First-principles data

ZnMnSiO5 (space group P-1), Re substituting for Mn (site 1 of 2), 1 in 4
functional: DFT-HSE06
remark: not the ground state
calculated HOMO-LUMO gap: 0.820 eV
M_tot per cell: 12 μ_B
largest atomic spin magnetic moment: 3.468 μ_B

Sc2HfCu (space group P4/mmm)
functional: DFT-PBEsol
θD from the mean sound velocity: 306.8 K

Nb3MoCo8 (space group P3m1)
functional: DFT-r2SCAN
electronic density of states near the Fermi level (within about 0.4 eV): 1.111 states/eV per atom
spin polarisation in the vicinity of the Fermi level: -26.88 %
largest atomic spin magnetic moment: 1.820 μ_B

Nb2WMo (space group P4/mmm)
functional: DFT-r2SCAN
electronic density of states near the Fermi level (within about 0.4 eV): 0.656 states/eV per atom

V3PtN (vanadium platinum nitride) (space group C2/m, #12), (110) surface, 10.6 Å slab
functional: DFT-HSE06
remark: doubtful: it includes the strain energy of another functional's geometry
surface energy σ: 2.6 J m⁻²

Ba5Ta4O15 (barium tantalum oxide) (space group P-3m1, #164), H incorporated on the O sublattice (HO) (site 3 of 3), sublattice concentration 1/15
functional: DFT-r2SCAN
remark: doubtful: the moment doesn't fit the electron count, so bands are partly filled on this k-mesh
M_tot per cell: 0.875 μ_B
largest atomic spin magnetic moment: 0.235 μ_B

Cd5SSe4 (space group I-4), (100) surface, 19.1 Å film
functional: DFT-HSE06
surface energy σ: 0.6 J m⁻²

Pt2Cu2Al (space group R-3m), neutral Cu vacancy, 35-atom cell
functional: DFT-r2SCAN
electronic density of states near the Fermi level (within about 0.4 eV): 0.561 states/eV per atom

half-Heusler TmPtSb (110) surface, 4.6 Å slab
functional: DFT-r2SCAN
net spin moment: 0.6 μB per atom

In3AlN2As2 (010) surface (space group Cm, #8), 3.6 Å slab
functional: DFT-HSE06
CBM depth below vacuum: 3.5 eV

Y3PdNiCuAl3 (space group P3, #143)
functional: vdW-DF-cx
electronic density of states near the Fermi level (within about 0.4 eV): 0.701 states/eV per atom

BaPd2Ge (barium palladium germanide) (space group P63/mmc, #194), (11-20) surface, 10.9 Å slab
functional: DFT-r2SCAN
remark: doubtful
electronic density of states near the Fermi level (within about 0.2 eV): 0.660 states/eV per atom

Cr4SnS8 (chromium tin sulfide) (space group F-43m, #216)
functional: DFT-HSE06
largest atomic spin magnetic moment: 2.977 μ_B

chalcopyrite CuInTe2, Cd incorporated on the Cu sublattice (CdCu), sublattice concentration 1/8
functional: PET-MAD-S 1.6+D3(BJ) (machine-learned potential)
substitutional energy: -0.4 eV

ordered Hf0.75Ti0.25Te2, Se incorporated on the Te sublattice (SeTe) (next to 3 Hf) in a sheet, sublattice concentration 1/24
functional: DFT (LDA)
remark: doubtful: it includes the strain energy of another functional's geometry
substitutional energy: -0.9 eV

IrPtSi (iridium platinum silicide) (space group F-43m, #216), As incorporated on the Si sublattice (AsSi), sublattice concentration 1/8
functional: r2SCAN+SOC
electronic density of states near the Fermi level (within about 0.4 eV): 0.295 states/eV per atom

Hg2SiS4 (space group I-4, #82), neutral S on the Hg site (SHg) (site 2 of 2), simulation box of 35 atoms
functional: N12
calculated largest spacing between adjacent energy levels near the Fermi level: 1.205 eV
calculated HOMO-LUMO gap: 1.205 eV

intermetallic CaLaNiCu (110) surface (space group Amm2, #38), 8.5 Å slab
functional: DFT-HSE06
remark: doubtful: it includes the strain energy of another functional's geometry
surface energy σ: 0.8 J m⁻²

intermetallic Mg3Ni2In2 (10-11) surface (space group R-3m, #166), 11.5 Å slab
functional: DFT-HSE06
calculated band-gap energy: 0.0 eV

TaVP2O10 (space group P4mm, #99)
functional: DFT-r2SCAN
θD from the mean sound velocity: 525.2 K

intermetallic Sr4Mg3Ag, (110)-cut slab, about 11 Å thick, orientation given in the ordered crystal's axes, with barium in place of the outermost strontium
functional: DFT-PBEsol
WF: 2.6 eV

CrAs2 (chromium arsenide) (space group C2/m, #12)
functional: SevenNet-0 (machine-learned potential)
atomic volume: 15 A^3/atom

La5GaSe4 (lanthanum gallium selenide) (space group I4/m, #87), (100) surface, 9.6 Å slab
functional: DFT-HSE06
remark: doubtful: it includes the strain energy of another functional's geometry
surface energy σ: 0.9 J m⁻²

TaPd (space group P4/nmm), Zr substituting for Ta, 1 in 16
functional: PET-MAD-S 1.6 (machine-learned potential)
substitutional energy: -0.3 eV